According to SCAN, the Cs2H6IrK(110) surface in Fm-3m, #225 (film thickness 12.4 Å) has an ionization energy of 3.43 eV.

According to WC, the Cd2Te3Zn(010) surface in Cc, #9 (film thickness 20.2 Å) has an ionization energy of 5.25 eV.

According to DSH, Pb substituting for Ga in TiGa2F8 in C2/m (1 in 6) has a theoretical gap between filled and empty levels of 3.002 eV, a net spin moment of the cell of 1 μB and a largest spin moment on one atom of 0.761 μB.

According to rVV10, Ge2SSe7Sn2 in P1, #1 has a density of states within about 0.4 eV of the Fermi level of 0.375 states/eV per atom.

According to r2SCAN+SOC, Bi substituting for Mo in A15 IrMo3 (1 of 24 replaced) has a density of states within about 0.4 eV of the Fermi level of 0.973 states/eV per atom.

At the GGA-PBEsol level, the AgAuHfZr(110) surface in P4mm, #99 (film thickness 12.2 Å) shows a surface energy of 1.69 J/m2.

At the r²SCAN level, the GeTe(110) surface in P4/m, #83 (film thickness 13.8 Å) shows a mean distance to the nearest neighbour of 2.697 Å, a distance between the film's outermost nuclei of 11.45 Å and a shortest distance between two atoms of 2.650 Å.

According to r2SCAN+D3(BJ)-ATM, the AlGaPd(100) surface in I4mm, #107 (film thickness 10.0 Å) has a density of states within about 0.2 eV of the Fermi level of 0.230 states/eV per atom.